DFT results

trigonal ordered AlIn0.5Ga0.5O3 (P-3m1, no. 164)
functional: DFT-PBE
ΔHf: -2.27 eV/atom

SnCd4SeTe4 (R3m)
functional: MACE-MPA-0 (machine-learned potential)
remark: doubtful: it includes the strain energy of another functional's geometry
ΔHf: -0.34 eV/atom

orthorhombic SnGeSi4 (C2221, no. 20)
functional: DFT-PBE
remark: doubtful: it includes the strain energy of another functional's geometry
ΔHf: 0.09 eV/atom

trigonal CuGaOTe (P3m1, no. 156)
functional: DFT-PBEsol
ΔHf: -0.44 eV/atom

orthorhombic Ag6AlAs (Pmm2, no. 25)
functional: r2SCAN+rVV10
remark: doubtful: it includes the strain energy of another functional's geometry
ΔHf: 0.04 eV/atom

monoclinic ordered Sn0.5Si0.5O2 (Cc, no. 9)
functional: MACE-MPA-0 (machine-learned potential)
remark: doubtful: it relaxed to a cell whose proportions differ from the given one's by over 8%
ΔHf: -2.21 eV/atom

HfGeN2 (P4/mmm)
functional: DFT-PBEsol
ΔHf: -0.73 eV/atom

rhombohedral strontium subnitride (Sr2N) (R-3m, no. 166)
functional: DFT (r2SCAN)
remark: doubtful: it includes the strain energy of another functional's geometry
ΔHf: -0.71 eV/atom

trigonal MgCuZn4O6 (P3m1, no. 156)
functional: DFT-PBEsol
remark: doubtful: it includes the strain energy of another functional's geometry
ΔHf: -1.54 eV/atom

rhombohedral FeBrI (R3m, no. 160)
functional: rev-vdW-DF2
ΔHf: -0.48 eV/atom

Co2PtAl2 (I4/mmm)
functional: DFT (LDA)
remark: doubtful: it includes the strain energy of another functional's geometry
ΔHf: -0.52 eV/atom

PtNi3GeSi3 (Pm)
functional: DFT-PBEsol
ΔHf: -0.56 eV/atom

Hf3C2 (P63/mmc)
functional: DFT-PBEsol
ΔHf: -0.77 eV/atom

monoclinic ordered Sn0.25Ge0.375Si0.375 (Cm, no. 8)
functional: vdW-DF2
ΔHf: 0.13 eV/atom

tetragonal Ca2AuGaO4 (P4/mmm, no. 123)
functional: DFT-PBE
ΔHf: -1.68 eV/atom

Si2As2O (Cmc21)
functional: SevenNet-0+D3(BJ) (machine-learned potential)
remark: doubtful: it relaxed to a cell whose proportions differ from the given one's by over 8%
ΔHf: -0.61 eV/atom

orthorhombic Sc3YAl2N6 (Pmm2, no. 25)
functional: MACE-MPA-0 (machine-learned potential)
ΔHf: -1.53 eV/atom

tetragonal ordered InAs0.5Sb0.5 (P-4m2, no. 115)
functional: DFT (r2SCAN)
ΔHf: -0.29 eV/atom

trigonal Ru2PtNi (P3m1, no. 156)
functional: WC
ΔHf: 0.04 eV/atom

trigonal ordered GaTe0.5Se0.25S0.25 (P3m1, no. 156)
functional: PET-OMat-S+D3(BJ) (machine-learned potential)
ΔHf: -0.42 eV/atom

KAg2PS4 (I-42m)
functional: LAK
remark: doubtful: it includes the strain energy of another functional's geometry
ΔHf: -0.67 eV/atom

rhombohedral ordered Hf0.8Zr0.2N (R-3m, no. 166)
functional: revTPSS
remark: doubtful: it includes the strain energy of another functional's geometry
ΔHf: -1.86 eV/atom

Zn5Se2Te3 (R3m)
functional: DFT-PBE
ΔHf: -0.54 eV/atom

rhombohedral BaCdOS (R3m, no. 160)
functional: revTPSS
remark: doubtful: it includes the strain energy of another functional's geometry
ΔHf: -1.46 eV/atom

trigonal W3FeB8 (P3m1, no. 156)
functional: DFT (LDA)
remark: doubtful: it includes the strain energy of another functional's geometry
ΔHf: -0.35 eV/atom

cubic Li2AgBi (Fm-3m, no. 225)
functional: DFT (r2SCAN)
ΔHf: -0.36 eV/atom

orthorhombic Ga3PAsSb (Imm2, no. 44)
functional: DFT-PBE
ΔHf: -0.26 eV/atom

trigonal PbVCSn (P3m1, no. 156)
functional: PET-OMat-S (machine-learned potential)
ΔHf: 0.73 eV/atom

Hf5Si3 (P63/mcm)
functional: DFT (r2SCAN)
remark: doubtful: it includes the strain energy of another functional's geometry
ΔHf: -0.78 eV/atom
observed: formation enthalpy = -559 kJ/mol (298 K)

NbMoCN (P3m1)
functional: DFT-PBEsol
ΔHf: -0.56 eV/atom

orthorhombic ordered RbCaCl2.5Br0.5 (Cmmm, no. 65)
functional: rev-vdW-DF2
ΔHf: -2.42 eV/atom

monoclinic ordered In0.5Sc0.125Al0.375N (Cm, no. 8)
functional: DFT (LDA)
remark: doubtful: it includes the strain energy of another functional's geometry
ΔHf: -0.93 eV/atom